Q: What does r2SCAN with HSE06 band edges give for the Ni_i defect in hafnium oxide (Pca2_1) (remark: a lower state may be missing; a further charge may be stable)?
A: The lowest stable net charge is -2 e.

Task: estimate the r2SCAN+rVV10 on r2SCAN geometries result for interstitially incorporated Na in amorphous Ta2O5 (in charge state +1, EF = (E_VBM + E_CBM)/2, averaged over the most favourable site per cell) (remark: not checked against measurements; a learned potential made the glass).
Answer: solution energy relative to bulk Na -3.25 eV and solution energy referenced to the isolated Na atom -4.38 eV

Q: What does LC-ωPBE-D3(BJ)/SMD//B3LYP-D4 give for acetic acid-induced Ga–N scission in Ga(OH)2(H2O)-NHGa(OH)2(H2O) (a cluster mimicking GaN) in aqueous medium (1 M etchant, 3 more waters treated explicitly, bond from the metal to the incoming group forms first) (remark: this method missed its lab check; the metal has fewer neighbors than in many solids, so may react far more easily than its film; the metal may hold too few waters; ωB97M-V's barriers on metals are below measured ones; forms with a further bridge, which can be much lower, were left out)?
A: The Gibbs free energy barrier at 25 °C (largest rise from the reactants or any preceding minimum) is 48.9 kJ/mol and the log10(k_Eyring/s⁻¹) per bond at 25 °C with 1 mol/L etchant is 4.2.

Q: What does PBEsol (partly with r2SCAN force constants) + T-matrix and Boltzmann transport give for interstitial F in wurtzite GaN (P63mc) (charge -1, no free-carrier scattering, 1e20 defects/cm³, averaged over directions) (remark: the same calculation in r2SCAN missed its lab check on dopants that give free carriers; the defect's scattering is probably a little low)?
A: The LTC at 300 K with a 20 nm boundary MFP is 17.8 W m-1 K-1, the LTC at 300 K with a 100 nm boundary MFP is 43.7 W m-1 K-1 and the LTC at 300 K with a 1000 nm boundary MFP is 90.5 W m-1 K-1.

Task: estimate the DFT-HSE06 result for P_S in free-standing puckered monolayer GeS (remark: a lower bound, as the guest's own compounds aren't counted; not checked against measurements).
Answer: E_f (q = 0), Ge-rich, μ_P from black P 1.33 eV and E_f (q = 0), S-rich, μ_P from black P 1.77 eV

Task: estimate the harmonic transition-state theory on optB88-vdW//rev-vdW-DF2 result for the reaction SiH2* → SiH* + H* on Si-terminated ZrSi2(021) (axes c < a < b) (remark: the same calculation in rev-vdW-DF2 missed its lab check on barriers).
Answer: log10 of the forward rate coefficient in s⁻¹ at 200 °C 10.6, log10 of the forward rate coefficient in s⁻¹ at 300 °C 11.0, log10 of the forward rate coefficient in s⁻¹ at 400 °C 11.4 and log10(k_rev/s⁻¹) at 300 °C, per site at unit coverages 6.6

Task: estimate the r2SCAN with semicore states result for an O atom (bonded to 2 In and 2 Zn at 2.06 to 2.16 Å) in amorphous InGaZnO4 of low density (4.75 g/cm³) (defect-free, quenched sample 8) (remark: such values missed their lab check; a learned potential made the glass; the sign means little, as η is near 1).
Answer: ¹⁷O C_Q -3.00 MHz

Task: estimate the RPBE result for F at the Mo(110)/TiN(111) coincidence interface with Ti-terminated TiN (one solute atom per 0.98 nm², with TiN strained 0.2% and -2.7% to fit a 14:13 surface-cell match at 0.8° rotation) (remark: not checked against measurements; an idealized interface, with no sites tried inside the TiN).
Answer: ΔE_seg for the most stable segregation site, bulk Mo substitutional reference (negative = attractive) -2.58 eV

Q: What does r2SCAN+rVV10 give for the reaction GaCl* + 2 F* → Ga vacancy + GaF2Cl(g) at a top Ga atom (originally bonded to 5 F) on GaF3(01-12) at its fivefold site (2.01 nm² cell) (remark: not checked against measurements; a state may be metastable)?
A: The energy to desorb the etch product is 4.39 eV.

Q: What does r2SCAN-D4//ωB97X-D3(BJ) give for gaseous Te(NH2)2 (name: diamidotellurium) (remark: not checked against measurements)?
A: The ionisation energy (vertical) is 8.18 eV, the adiabatic ionization potential is 7.58 eV, the EA_ad is 0.41 eV and the anion vertical electron detachment energy (VEDE) is 1.49 eV.

Task: estimate the HSE06 + Boltzmann transport with a constant relaxation time result for the Sr-Zn compound SrZn11 (I4_1/amd) (r2SCAN-optimized geometry) (remark: the same calculation in r2SCAN missed its lab check on Hall coefficients for a constant mean free path; the mean Hall coefficient's sign depends on the scattering that is assumed).
Answer: ordinary Hall coefficient R0 at 295 K in a weak field parallel to a (negative for electron-like carriers) -1.51 ×10⁻¹⁰ m³/C, ordinary part of the weak-field Hall coefficient at 295 K for H//c (RH < 0 if electron-like) -0.898 ×10⁻¹⁰ m³/C and 295 K ordinary Hall coeff. (low field, avg. over directions, − for electrons, + for holes) -1.31 ×10⁻¹⁰ m³/C

Task: estimate the DFT-r2SCAN result for an O atom (bonded to 3 In and 1 Zn; 3.81 Å from the defect) at an O vacancy holding one H (charge +1; as H on metal; the missing O was bonded to 1 In, 1 Ga and 1 Zn; nearest metals Ga at 1.6 Å, In at 2.1 Å, Zn at 2.4 Å, Zn at 3.2 Å and Zn at 3.3 Å) in amorphous In-Ga-Zn oxide (In:Ga:Zn = 1:1:2) (remark: not checked against measurements; a learned potential made the glass; without the cell's charged background, about 0.2 eV higher per unit of positive charge; with the core hole its sign may differ).
Answer: O 1s BE shift (initial state only) vs. mean O BE of the defect-free film -0.02 eV and initial-state contribution to the O 1s binding energy shift, referenced to the same atom with no defect present 0.18 eV

Task: estimate the DFT-PBEsol result for the Σ17 (334) symmetric tilt CSL boundary about the [1-10] axis in fcc Au (remark: the same calculation in r2SCAN missed its lab check; a lower structure may exist; may depend on the cell's size).
Answer: σGB (grain boundary energy) 0.350 J/m2

Task: estimate the B2GP-PLYP-D3(BJ)//ωB97X-D3(BJ) result for the gas-phase dissociative electron attachment e⁻ + Hf(CF3)Cl3 → Hf(CF3)Cl2 + Cl⁻ (remark: not checked against measurements).
Answer: Eth (thermochemical, 0 K) 1.93 eV

Task: estimate the scalar-relativistic ωB97M-V result for an isolated system of one neutral chromium atom and one neutral cobalt atom (lowest electronic state found, relative to the separated-atom limit) (remark: not checked against measurements).
Answer: pair potential V(r) at r = 0.5 Å 1092.9 eV, pair potential V(r) at r = 0.6 Å 552.6 eV, pair potential V(r) at r = 0.7 Å 298.3 eV, pair potential V(r) at r = 0.8 Å 170.4 eV, pair potential V(r) at r = 0.9 Å 99.27 eV and pair potential V(r) at r = 1 Å 57.60 eV

Q: What does rev-vdW-DF2//r2SCAN+rVV10 give for an inhibitor layer of (dimethylamino)trimethylsilane (bound by SiMe3(NMe2) + H* → SiC3H9* + C2H7N) on amorphous WO3 surface bearing 4.1 OH groups per square nanometer, a model of the native oxide on W metal (supercell area of 1.46 nm²) (remark: r2SCAN+rVV10 missed its lab check on layers' densities and losses; one patch of a glass that a learned potential made; sensitive to the site)?
A: The reaction energy per added molecule from 0 to 0.7 per nm² is -1.14 eV, the reaction energy per added molecule from 0.7 to 1.4 per nm² is -0.99 eV, the reaction energy per added molecule from 1.4 to 2 per nm² is -0.91 eV, the reaction energy per added molecule from 2 to 2.7 per nm² is -0.44 eV and the reaction energy per added molecule from 2.7 to 3.4 per nm² is 0.92 eV.